Computed values

rhombohedral lanthanum ferrite, ε_[0001] = -1%, uniaxial
functional: PBEsol+DMFT
largest lasting magnetic moment of any d shell in the paramagnetic regime: 4.635 μ_B
largest instantaneous d-electron local moment: 4.667 μ_B